First-principles data

Formula; Symmetry; Functional; Average electron effective mass [m_0]
As2CsO8Ta; C2/m; r²SCAN; 1.10
Br7Cs3Mo; Cm; r²SCAN+U+rVV10; 3.60